the gas-phase protolysis ScBrF2 + HF → ScF3 + HBr / PBE0-D3(BJ)//ωB97X-D3(BJ) (remark: the same calculation in ωB97M-V missed its lab check on transition metals' reaction enthalpies) / heat of reaction ΔH at 298 K -10.2 kJ mol⁻¹
vapor-phase conversion of SiHCl₃ and Ga(CH₃)₃ into SiHCl₂CH₃ and Ga(CH₃)₂Cl by exchange of ligands / CCSD(T)//ωB97X-D3(BJ) (remark: not checked against measurements) / heat of reaction ΔH at 298 K -68.2 kJ mol⁻¹
homogeneous gas-phase protolytic reaction between ReCl₅ and CH₃OH producing Re(CH₃O)Cl₄ and HCl / ωB97M-V//ωB97X-D3(BJ) (remark: this method missed its lab check on transition metals' reaction enthalpies; strong spin-orbit coupling is left out) / heat of reaction ΔH at 298 K -30.5 kJ mol⁻¹ / Gibbs free energy of reaction at 100 °C and 1 bar -26.4 kJ mol⁻¹ / Gibbs free energy of reaction at 200 °C and 1 bar -25.3 kJ mol⁻¹ / Gibbs free energy of reaction at 300 °C and 1 bar -24.4 kJ mol⁻¹ / Gibbs free energy of reaction at 400 °C and 1 bar -23.6 kJ mol⁻¹
homogeneous gas-phase protolytic reaction between Sn(OH)₂Cl₂ and H₂O producing Sn(OH)₃Cl and HCl / r2SCAN-D4//ωB97X-D3(BJ) / heat of reaction ΔH at 298 K 55.6 kJ mol⁻¹
gas-phase protolysis MoH2(EtCp)2 + CH3OH → MoH2(CH3O)(EtCp) + EtCpH, EtCpH: 1-ethylcyclopentadiene / PW6B95-D3(BJ)//ωB97X-D3(BJ) (remark: the same calculation in ωB97M-V missed its lab check on transition metals' reaction enthalpies) / heat of reaction ΔH at 298 K 150.2 kJ mol⁻¹
gas-phase reaction Hf(CH3O)(MeCp)2(CH3) + B(OH)(OSiH3)2 → Hf(OB(OSiH3)2)(CH3O)(MeCp)2 + CH4, second reactant: a molecular model of boron's hydroxyl; surface modeled: silica / r2SCAN-D4//ωB97X-D3(BJ) (remark: not checked against measurements) / heat of reaction ΔH at 298 K -185.5 kJ mol⁻¹
protolysis reaction In(CH₃)₃(g) + (CH₃)₃CNH₂(g) → In((CH₃)₃CNH)(CH₃)₂(g) + CH₄(g) / PW6B95-D3(BJ)//ωB97X-D3(BJ) / heat of reaction ΔH at 298 K -49.2 kJ mol⁻¹
gas-phase addition Mo((CH3)3CN)2Cl2 + BCl3 → Mo(BCl2NC(CH3)3)((CH3)3CN)Cl3 / PW6B95-D3(BJ)//ωB97X-D3(BJ) (remark: not checked against measurements) / heat of reaction ΔH at 298 K -66.9 kJ mol⁻¹
gas-phase ligand exchange Sc(Me-amd)Cp2 + AlCl3 → ScCp2Cl + Al(Me-amd)Cl2, Me-amd: N,N'-dimethylacetamidinate / r2SCAN-D4//ωB97X-D3(BJ) (remark: not checked against measurements) / heat of reaction ΔH at 298 K -86.7 kJ mol⁻¹
the gas-phase ligand exchange ReF6 + Al(CH3)2Cl → ReClF5 + Al(CH3)2F / PBE0-D3(BJ)//ωB97X-D3(BJ) (remark: not checked against measurements; strong spin-orbit coupling is left out) / heat of reaction ΔH at 298 K -15.4 kJ mol⁻¹
homogeneous gas-phase protolytic reaction between RhH(CO)₄ and HBr producing RhBr(CO)₄ and H₂ / r2SCAN-D4//ωB97X-D3(BJ) (remark: the same calculation in ωB97M-V missed its lab check on transition metals' reaction enthalpies) / heat of reaction ΔH at 298 K -16.0 kJ mol⁻¹
homogeneous gas-phase protolytic reaction between AlF₃ and CH₃SH producing Al(CH₃S)F₂ and HF / CCSD(T)//ωB97X-D3(BJ) / heat of reaction ΔH at 298 K 75.5 kJ mol⁻¹
vapor-phase conversion of WO₂Cl₂ and AlH(CH₃)₂ into WH(O)₂Cl and Al(CH₃)₂Cl by exchange of ligands / PBE0-D3(BJ)//ωB97X-D3(BJ) (remark: not checked against measurements) / heat of reaction ΔH at 298 K -42.0 kJ mol⁻¹
the gas-phase addition MoO2Br2 + HBr → MoO(OH)Br3 / ωB97M-V//ωB97X-D3(BJ) (remark: not checked against measurements) / heat of reaction ΔH at 298 K 8.8 kJ mol⁻¹ / Gibbs free energy of reaction at 100 °C and 1 bar 59.3 kJ mol⁻¹ / Gibbs free energy of reaction at 200 °C and 1 bar 73.1 kJ mol⁻¹ / Gibbs free energy of reaction at 300 °C and 1 bar 86.8 kJ mol⁻¹ / Gibbs free energy of reaction at 400 °C and 1 bar 100.4 kJ mol⁻¹
homogeneous gas-phase protolytic reaction between Hf(OH)₃Cl and H₂O producing Hf(OH)₄ and HCl / r2SCAN-D4//ωB97X-D3(BJ) (remark: the same calculation in ωB97M-V missed its lab check on transition metals' reaction enthalpies) / heat of reaction ΔH at 298 K 41.7 kJ mol⁻¹
gas-phase ligand exchange NiCl2 + SiH3N(CH3)2 → Ni(N(CH3)2)Cl + SiH3Cl / PW6B95-D3(BJ)//ωB97X-D3(BJ) (remark: not checked against measurements) / heat of reaction ΔH at 298 K 12.7 kJ mol⁻¹
the gas-phase insertion Co(tmeda)Cl2 + SiF2 → Co(SiClF2)(tmeda)Cl, tmeda: tetramethylethylenediamine / PBE0-D3(BJ)//ωB97X-D3(BJ) (remark: the same calculation in ωB97M-V missed its lab check on transition metals' reaction enthalpies) / heat of reaction ΔH at 298 K -134.7 kJ mol⁻¹
Rh(C₂H₄)₂(acac) + CH₄ → RhH(C₂H₄)₂(acac)(CH₃) (gas phase, oxidative addition), acac: acetylacetonate / r2SCAN-D4//ωB97X-D3(BJ) (remark: the same calculation in ωB97M-V missed its lab check on transition metals' reaction enthalpies; a species has a lower, rearranged form) / heat of reaction ΔH at 298 K 99.9 kJ mol⁻¹
vapor-phase conversion of GaH₂(CH₃) and BH₃ into GaH₃ and BH₂CH₃ by exchange of ligands / r2SCAN-D4//ωB97X-D3(BJ) (remark: not checked against measurements) / heat of reaction ΔH at 298 K -26.0 kJ mol⁻¹
gas-phase ligand metathesis Sb(N(CH₃)₂)3 + BH₃ → SbH(N(CH₃)₂)2 + BH₂N(CH₃)₂ / ωB97M-V//ωB97X-D3(BJ) (remark: not checked against measurements) / heat of reaction ΔH at 298 K -153.2 kJ mol⁻¹ / Gibbs free energy of reaction at 100 °C and 1 bar -161.1 kJ mol⁻¹ / Gibbs free energy of reaction at 200 °C and 1 bar -163.5 kJ mol⁻¹ / Gibbs free energy of reaction at 300 °C and 1 bar -165.8 kJ mol⁻¹ / Gibbs free energy of reaction at 400 °C and 1 bar -168.1 kJ mol⁻¹
homogeneous gas-phase protolytic reaction between In(CH₃)(OH)₂ and H₂O producing In(OH)₃ and CH₄ / CCSD(T)//ωB97X-D3(BJ) / heat of reaction ΔH at 298 K -31.2 kJ mol⁻¹
vapor-phase conversion of WO₂Cl₂ and Ga(CH₃)₃ into WO₂(CH₃)Cl and Ga(CH₃)₂Cl by exchange of ligands / CCSD(T)//ωB97X-D3(BJ) (remark: not checked against measurements) / heat of reaction ΔH at 298 K -29.8 kJ mol⁻¹
homogeneous gas-phase protolytic reaction between MoClF₃ and HF producing MoF₄ and HCl / ωB97M-V//ωB97X-D3(BJ) (remark: this method missed its lab check on transition metals' reaction enthalpies) / heat of reaction ΔH at 298 K 12.1 kJ mol⁻¹ / Gibbs free energy of reaction at 100 °C and 1 bar 12.9 kJ mol⁻¹ / Gibbs free energy of reaction at 200 °C and 1 bar 13.4 kJ mol⁻¹ / Gibbs free energy of reaction at 300 °C and 1 bar 13.9 kJ mol⁻¹ / Gibbs free energy of reaction at 400 °C and 1 bar 14.6 kJ mol⁻¹
vapor-phase conversion of SnHCl₃ and AlH₃ into SnH₂Cl₂ and AlH₂Cl by exchange of ligands / r2SCAN-D4//ωB97X-D3(BJ) (remark: not checked against measurements) / heat of reaction ΔH at 298 K -86.8 kJ mol⁻¹
HfF₄ + GeH₂ → Hf(GeH₂F)F₃ (insertion, gas phase) / CCSD(T)//ωB97X-D3(BJ) (remark: the same calculation in ωB97M-V missed its lab check on transition metals' reaction enthalpies; the bond is only partly broken in the product) / heat of reaction ΔH at 298 K -58.2 kJ mol⁻¹
the gas-phase oxygen transfer RuCl4 + N2O → RuOCl4 + N2 / CCSD(T)//ωB97X-D3(BJ) (remark: the same calculation in ωB97M-V missed its lab check on transition metals' reaction enthalpies; a ground state's spin is unsure) / heat of reaction ΔH at 298 K -183.9 kJ mol⁻¹
gas-phase ligand exchange Sc(Me-amd)Cp2 + Si2H6 → ScHCp2 + CH3NC(CH3)N(CH3)SiH2SiH3, Me-amd: N,N'-dimethylacetamidinate / r2SCAN-D4//ωB97X-D3(BJ) (remark: not checked against measurements) / heat of reaction ΔH at 298 K 151.7 kJ mol⁻¹
protolysis reaction NbCl₅(g) + CH₃C(O)OH(g) → Nb(CH₃C(O)O)Cl₄(g) + HCl(g) / ωB97M-V//ωB97X-D3(BJ) (remark: this method missed its lab check on transition metals' reaction enthalpies) / heat of reaction ΔH at 298 K -34.6 kJ mol⁻¹ / Gibbs free energy of reaction at 100 °C and 1 bar -24.9 kJ mol⁻¹ / Gibbs free energy of reaction at 200 °C and 1 bar -22.2 kJ mol⁻¹ / Gibbs free energy of reaction at 300 °C and 1 bar -19.7 kJ mol⁻¹ / Gibbs free energy of reaction at 400 °C and 1 bar -17.2 kJ mol⁻¹
oxidative addition reaction Co(CH₂CHCH₂)(CO)₂ + CH₄ → CoH(CH₂CHCH₂)(CH₃)(CO)₂ in the gas phase / CCSD(T)//ωB97X-D3(BJ) (remark: the same calculation in ωB97M-V missed its lab check on transition metals' reaction enthalpies; a large T1 diagnostic; a species has a lower, rearranged form; the path may end in a higher isomer of the product) / heat of reaction ΔH at 298 K 94.7 kJ mol⁻¹
protolysis reaction TaBr₅(g) + (CH₃)₃CNH₂(g) → Ta((CH₃)₃CNH)Br₄(g) + HBr(g) / ωB97M-V//ωB97X-D3(BJ) (remark: this method missed its lab check on transition metals' reaction enthalpies) / heat of reaction ΔH at 298 K 4.3 kJ mol⁻¹ / Gibbs free energy of reaction at 100 °C and 1 bar 10.7 kJ mol⁻¹ / Gibbs free energy of reaction at 200 °C and 1 bar 12.8 kJ mol⁻¹ / Gibbs free energy of reaction at 300 °C and 1 bar 14.9 kJ mol⁻¹ / Gibbs free energy of reaction at 400 °C and 1 bar 16.9 kJ mol⁻¹
gas-phase ligand exchange Rh(hfac)(CO)2 + BH3 → RhH(CO)2 + BH2OC(CF3)(CHC(CF3)(O)), hfac: hexafluoroacetylacetonate / PBE0-D3(BJ)//ωB97X-D3(BJ) (remark: not checked against measurements) / heat of reaction ΔH at 298 K -3.1 kJ mol⁻¹
gas-phase Sn(N(CH₃)₂)4 + HCOOH → Sn(N(CH₃)₂)3(HCOO) + HN(CH₃)₂ / r2SCAN-D4//ωB97X-D3(BJ) / heat of reaction ΔH at 298 K -69.4 kJ mol⁻¹